Computed values

compound & symmetry & system & theory & result & lab value \\
\hline
monoclinic barium magnesium disilicate & - & - & HSE & calculated band gap E_g 6.3 eV & Ba2MgSi2O7 (phase not stated): band gap 7.44 eV (approximate, host of Eu-doped phosphor, photoluminescence excitation) \\
Mn6MgGe6 & #65 & - & r²SCAN & shear modulus G 58 GPa; modulus of elasticity in tension 138 GPa & - \\
Ge2Te3 & P1 & (01-1) surface & r2SCAN+D4 & surface energy γ 0.2 J m⁻² & - \\
CrVO4-type ferric phosphate & - & wavelength: 209 & HSE06 with independent particles & α at 209 nm based on the HSE06 electronic structure 30.40 per μm; HSE06 high-frequency dielectric constant in the independent-particle approximation 3.45; Abbe value based on the HSE06 electronic structure 18.0 & - \\